HSE06+D3(BJ) gives Se at the S position (site 1 of 4) in Hf$_2$ZrNbS$_8$ (P-3m1) (1 out of 24) a substitution energy of 0.58 eV.